amorphous InGaZnO4, Ga atom (bonded to 5 O; 3.53 Å from the defect) at an O vacancy holding one H (charge +1; as H on metal; the missing O was bonded to 2 In, 1 Ga and 1 Zn; nearest metals Ga at 2.0 Å, In at 2.3 Å, Zn at 2.3 Å, In at 2.4 Å and Zn at 3.3 Å) by DFT-r2SCAN (remark: not checked against measurements; a learned potential made the glass; without the cell's charged background, about 0.2 eV higher per unit of positive charge; with the core hole its sign may differ) → initial-state Ga 1s binding-energy shift (relative to its element's mean in the defect-free film) -0.19 eV, initial-state Ga 1s binding-energy shift (relative to the same atom without the defect) 0.14 eV
a-InGaZnO (In:Ga:Zn = 1:3:2), Ga atom (neighbours O at 1.79, 1.84, 1.86 and 1.87 Å; nearest metal Ga at 2.90 Å), quenched sample no. 2, free of defects by DFT-r2SCAN (remark: not checked against measurements; a learned potential made the glass) → initial-state Ga 1s binding-energy shift (relative to its element's mean in the defect-free film) 0.31 eV